Computed values

Task: estimate the DFT (r2SCAN) result for epsilon-FeSi [P213, #198] (biaxial ε_∥ = -0.8%, (001) plane).
Answer: total energy per atom referenced to zero strain 2.246 meV/atom and mean in-plane stress σ_∥ (positive = tensile) -4.144 GPa

Q: What does AM05 give for MgZnO2 [P3m1, #156] (under biaxial strain of -3.6% in the (0001) plane, other dimensions fixed)?
A: The electron effective mass is 0.28 m0.